{"compound": "In2Al6Sb5As3", "space_group": "P3m1", "system": "-1% biaxial strain in the (0001) plane", "method": "TASK", "median of the optical transition energies [eV]": 4.928}
{"compound": "BaSb3", "space_group": "P21/c, #14", "method": "revTPSS", "median of the optical transition energies [eV]": 1.867}
{"compound": "Mg3CrO6", "space_group": "R3, #146", "method": "OFR2", "median of the optical transition energies [eV]": 2.001}
{"compound": "PtZr2S3Se3", "space_group": "R3, #146", "system": "at the lattice parameters of HfZr2S3Se3", "method": "r2SCAN+D3(BJ)", "median of the optical transition energies [eV]": 3.229}
{"compound": "CS2", "space_group": "Cmce, #64", "system": "-0.8% isotropic strain within the (001) plane", "method": "HLE16", "median of the optical transition energies [eV]": 4.299}
{"compound": "NaCaP", "space_group": "F-43m, #216", "method": "DFT (PBEsol)", "median of the optical transition energies [eV]": 4.051, "Poisson's ratio (Voigt–Reuss–Hill average)": 0.242, "speed of sound (longitudinal, polycrystalline) [km/s]": 5.942, "transverse sound velocity vt of the polycrystalline aggregate [km/s]": 3.468, "θD^el [K]": 390.4}
{"compound": "orthorhombic GeTe", "method": "r2SCAN+rVV10", "median of the optical transition energies [eV]": 1.493}
{"compound": "ordered AgCNTe0.75S0.25", "space_group": "Pm, #6", "system": "+3% isotropic strain within the (001) plane", "method": "r2SCAN meta-GGA", "median of the optical transition energies [eV]": 5.621}
{"compound": "TeO2F2", "space_group": "P4/mmm", "method": "rMGGAC", "median of the optical transition energies [eV]": 11.80}
{"compound": "BiF3", "space_group": "P63/mmc, #194", "method": "DFT (PBEsol)", "median of the optical transition energies [eV]": 7.465}
{"compound": "SnGaF5", "space_group": "C2/c, #15", "method": "r2SCAN meta-GGA", "median of the optical transition energies [eV]": 8.300}
{"compound": "ThRhAs", "space_group": "F-43m", "method": "MS2", "median of the optical transition energies [eV]": 2.917}
{"compound": "orthorhombic CsPbBr3", "space_group": "Pnma, #62", "system": "uniaxial strain ε = -1.6% along [010]", "method": "rSCAN", "median of the optical transition energies [eV]": 6.363}
{"compound": "scheelite CaWO4", "method": "DFT (PBEsol)", "median of the optical transition energies [eV]": 8.039}
{"compound": "Cu2CdGeS4", "space_group": "Pmn21, #31", "system": "pressurized to 12 GPa", "method": "r2SCAN meta-GGA", "median of the optical transition energies [eV]": 5.676}
{"compound": "Lu2O3", "space_group": "Cmcm, #63", "system": "-2% isotropic strain within the (010) plane", "method": "DFT (PBEsol)", "median of the optical transition energies [eV]": 8.738, "ΔE vs. the undeformed cell [meV atom⁻¹]": 11.11, "average in-plane normal stress (+ tensile, − compressive) [GPa]": -6.940}
{"compound": "PoBiBr", "space_group": "P3m1", "system": "+3% uniaxial strain along [11-20]", "method": "MS1", "median of the optical transition energies [eV]": 3.016}
{"compound": "Na2LiCu3C6", "space_group": "R32, #155", "system": "at the lattice parameters of Na2LiAu3C6", "method": "r2SCAN meta-GGA", "median of the optical transition energies [eV]": 4.927}
{"compound": "BaBi2S4", "space_group": "Cmcm", "method": "r2SCAN meta-GGA", "median of the optical transition energies [eV]": 3.756}
{"compound": "PbSnO2", "space_group": "Pmmn", "system": "on the lattice of BaSnO2", "method": "r2SCAN+rVV10", "median of the optical transition energies [eV]": 4.537}
{"compound": "In3Ga2AsSb4", "space_group": "Imm2", "method": "mTASK", "median of the optical transition energies [eV]": 3.715}
{"compound": "BaCaMg4As4", "space_group": "Cmmm", "method": "HSE06+BSE", "median of the optical transition energies [eV]": 3.595}
{"compound": "HgZn7S6Se2", "space_group": "P3m1", "method": "DFT (PBEsol)", "median of the optical transition energies [eV]": 5.614, "hole conductivity effective mass (directional harmonic mean) [m0]": 0.500}
{"compound": "ordered Cs2SrCl2I0.5Br1.5", "space_group": "Amm2, #38", "method": "r2SCAN meta-GGA", "median of the optical transition energies [eV]": 9.666}